DFT results

Within RPBE//rev-vdW-DF2, the reaction Si3H8* → SiH3SiH2SiH2* + H* on Si-terminated hexagonal MoSi2(10-11) (remark: the saddle has no imaginary mode on a rigid slab; the saddle is mainly another motion than the bond's breaking) is found to have an energy of the activated complex relative to the reactant in the gas phase of 0.72 eV.
Within r²SCAN+rVV10//rev-vdW-DF2, the reaction NH3* → NH2* + H* on Ru(0001) precovered with 1.3 chd per nm² (1.59 nm² cell, chd: 1,3-cyclohexadiene) (remark: the same calculation in rev-vdW-DF2 missed its lab check on clean surfaces' barriers; the search may have missed a lower arrangement of the layer; any barrier to entering the layer is left out) is found to have an energy of the activated complex relative to the reactant in the gas phase of 0.12 eV.
Within rev-vdW-DF2, the surface reaction MoCl₅_ads → MoCl₄_ads + Cl_ads on Mo(110) with 8.0 × 10¹⁴ cm⁻² of preadsorbed Cl (1.12 nm² cell) (remark: this method missed its lab check on clean surfaces' barriers; the barrier may be too high, as the path starts above the reactants' lowest state; the layer rearranges into a higher form than its reference, and a lower one may exist; the barrier may be too low, as DFT didn't follow the whole path; any barrier to entering the layer is left out) is found to have an energy of the activated complex relative to the reactant in the gas phase of -0.57 eV.
the reaction Ir(acac)3* → Ir(CH3C(O)CC(CH3)O)(acac)2* + H* on Ir(111) precovered with 1.2 acac per nm² (1.61 nm² cell, acac: acetylacetonate) was studied in RPBE//rev-vdW-DF2 (remark: any barrier to entering the layer is left out), where its energy of the activated complex relative to the reactant in the gas phase equals 3.24 eV.
Within rev-vdW-DF2, the reaction AlH(CH3)2* → Al(CH3)2* + H* on Al-terminated θ-CuAl2(001) precovered with 2.2 acac per nm² (1.83 nm² cell, acac: acetylacetonate) (remark: this method missed its lab check on clean surfaces' barriers; the layer has a lower arrangement that the search missed; the surface itself rearranges; counts from the reactant's rearranged layer) is found to have an energy of the activated complex relative to the reactant in the gas phase of -0.91 eV.
the reaction Rh(cod)(Cp)* → Rh(cod)* + (Cp)* on Rh(111) precovered with 3.8 NH per nm² (1.57 nm² cell, cod: 1,5-cyclooctadiene) was studied in optB88-vdW//rev-vdW-DF2 (remark: the same calculation in rev-vdW-DF2 missed its lab check on clean surfaces' barriers; any barrier to entering the layer is left out; only an estimate, as no saddle converged), where its energy of the activated complex relative to the reactant in the gas phase equals -0.18 eV.
Within optB88-vdW//rev-vdW-DF2, the reaction SiI3OC(CH3)(CHC(CH3)(O))* → acac* + SiI3* on Ni/Si-terminated NiSi(111) (acac: acetylacetonate) (remark: the same calculation in rev-vdW-DF2 missed its lab check; only an estimate, as no saddle converged) is found to have an energy of the activated complex relative to the reactant in the gas phase of -1.96 eV.
the reaction AlH2Br* → AlHBr* + H* on Al-terminated γ-TiAl(110) was studied in RPBE//rev-vdW-DF2, where its energy of the activated complex relative to the reactant in the gas phase equals -1.47 eV.